Zr2MnB4 (Immm) was studied in r2SCAN meta-GGA, where its average distance d_avg from Mn to the 6 nearest atoms equals 2.462 angstrom.